Calculated properties

NH2/NH-terminated amorphous Si3N4 (4.3 NH2/nm², 4.3 NH/nm²), reaction N-H* + Ti(NMe2)4 → N-Ti(NMe2)3* + HNMe2 (Ti(NMe2)4 = tetrakis(dimethylamido)titanium) at a full inhibitor layer of acetylacetone (enol) (bound by Hacac + NH2* → C5H7O2* + NH3; 3.4 per nm²), 1.16 nm² cell, gas at 10 Pa; transition-state theory on ωB97M-V//r²SCAN+rVV10 (remark: not checked against measurements; from a constrained structure, not a true saddle; its edge-sharing tetrahedra may be unusually reactive; one patch of a glass that a learned potential made; the slab has a lower form; with estimated vibrations); common logarithm of the forward reaction rate coefficient (per second, from the adsorbed state) at 250 °C: -56.7
bare Ru(0001), reaction MoO2Cl2 → MoOCl2* + O* at a full inhibitor layer of pyridine (bound by pyridine → pyridine*; 2.5 per nm²), 1.57 nm² cell, gas at 10 Pa; transition-state theory on optB88-vdW//r²SCAN+rVV10 (remark: not checked against measurements; with estimated vibrations); common logarithm of the forward reaction rate coefficient (per second, from the adsorbed state) at 400 °C: -1.7